Computed values

Q: What does HISS + transition-state theory with r2SCAN prefactors give for oxygen vacancy (V_O) in low-density amorphous InGaZnO$_{4}$ (ρ = 4.75 g/cm³) (168-atom supercell, sample 1) (remark: a learned potential made the glass; not checked against measurements)?
A: The log10 of the defect diffusivity in cm²/s, charge +2, 100 °C is -23.8, the log10 of the defect diffusivity in cm²/s, charge +2, 200 °C is -19.2, the log10 of the defect diffusivity in cm²/s, charge +2, 300 °C is -16.2 and the log10 of the defect diffusivity in cm²/s, charge +2, 400 °C is -14.0.